Computed values

AlBAs2 in Pmm2 by rSCAN → calculated bandgap 0.59 eV